Simulation summary

crystal, symmetry, case, method, magnetic moment [μB/atom]
tetragonal MoCo5Si4, No. 123, on the lattice of MoRu5Si4, PBEsol+SOC, 0.37
hexagonal Mn4AlC2As, No. 187, spins ferromagnetic, HSE06, 1.53
tetragonal RuCoSi, No. 129, +3% biaxial strain in the (001) plane, r2SCAN, 0.48
triclinic Mg2MnTeO6, No. 1, spins 120° spiral, optB86b-vdW+U, 0.00